{"formula": "cubic HfN (hafnium nitride)", "sg": "Fm-3m", "case": "Rh_Hf center, chemical potentials bounded by the elemental phases or spontaneous vacancy formation, competing compounds not considered", "xc": "r2SCAN meta-GGA", "remark": "not checked against measurements", "dissolution energy of Rh from bulk Rh (Hf-rich) [eV]": 3.01, "dissolution energy of Rh from bulk Rh (N-rich) [eV]": 2.13}